Computed values

| crystal | space group | case | theory | remark | smallest-magnitude principal value of the ⁶⁷Zn hyperfine tensor [MHz] | principal component of A(⁶⁷Zn) with the second-largest absolute value [MHz] | ⁶⁷Zn HFC tensor eigenvalue of greatest magnitude [MHz] |
|---|---|---|---|---|---|---|---|
| InGaZnO4 | P2/m | vacancy of O next to a vacancy of O, Ga and Zn ordered in rows, charge +1, spin 1/2, on the O site with 3 In and 1 Zn at a mean 2.12 Å and the O site with 3 In and 1 Zn at a mean 2.12 Å, about C2h symmetry, nucleus: Zn with 4 O at 1.93 to 2.17 Å, 3.75 Å from the atom with the most spin, mean of 2 alike | hybrid DFT (HSE06) | this charge is never the stable one; the isotropic part lacks core polarization | 14.9 | 15.1 | 21.3 |
| wurtzite AlN | P6_3mc, no. 186 | calcium-zinc pair (Ca(Al)–Zn(Al)), charge -1, spin 1/2, about Cs symmetry, nucleus: Zn with 4 N at 1.99 to 2.03 Å, part of the defect, 2.03 Å from the atom with the most spin | hybrid DFT (HSE06) | the isotropic part lacks core polarization | -15.1 | -22.9 | -23.9 |
| rutile SnO2 | P4_2/mnm, no. 136 | tantalum-zinc pair (Ta(Sn)–Zn(Sn)), charge +1, spin 1, about C1 symmetry, nucleus: Zn with 4 O at 1.94 to 2.22 Å, part of the defect, 2.31 Å from the atom with the most spin | hybrid DFT (HSE06) | the isotropic part lacks core polarization | -6.12 | -7.00 | -7.35 |